First-principles data

formula & system & functional & remark & result \\
\hline
a Si vacancy near the interface of SiO2 on 4H-SiC(11-20) & 6.8 Å into the 4H-SiC from interface 2, at a site bonded to 4 C & HISS & one site in one model; a metastable level in HSE06; the defect moves or rebonds away from this site; the same calculation in HSE06 missed its lab check & transition level above valence band of 4H-SiC (+1/-1) 2.18 eV \\
unsaturated bond on a Si atom bonded to three C atoms, close to the interface of Al$_2$O$_3$ on 4H-SiC(0001) & interface 1 (Al$_2$O$_3$ on the silicon face, (0001), of 4H-SiC), 0.9 Å into the 4H-SiC & HSE06 & one site in one model; this method failed its lab check & transition level above valence band of 4H-SiC (+1/0) 1.65 eV; transition level below conduction band of 4H-SiC (+1/0) 1.49 eV; transition level above valence band of amorphous Al2O3 (+1/0) 3.25 eV; transition level below conduction band of amorphous Al2O3 (+1/0) 2.19 eV; transition level above valence band of 4H-SiC (0/-1) 2.55 eV; transition level below conduction band of 4H-SiC (0/-1) 0.59 eV \\